C12H8AgN5O3 (space group C2), at 1.5 GPa by r2SCAN+D3(BJ) => maximum first-shell H–neighbour separation r_max 1.081 Å, relative volume variation -7.725 %